Q: What does GGA-PBEsol give for MnPtCu2 in P4/mmm?
A: The lowest optical phonon at the zone centre (negative if imaginary) is 141.6 cm⁻¹.

Q: What does r2SCAN+D3(BJ) give for C₁₀H₄Br₄N₂ in Cc, No. 9?
A: The lowest optical phonon at the zone centre (negative if imaginary) is 29.55 cm⁻¹.

Task: estimate the PET-OMat-S (machine-learned potential) result for Fe₅Ge in P3̄m1, No. 164.
Answer: lowest optical phonon at the zone centre (negative if imaginary) 145.4 cm⁻¹

Task: estimate the PET-OMat-S+D3(BJ) (machine-learned potential) result for C2H6N10S2 in P-1 (at 3 GPa).
Answer: lowest optical phonon at the zone centre (negative if imaginary) 115.1 cm⁻¹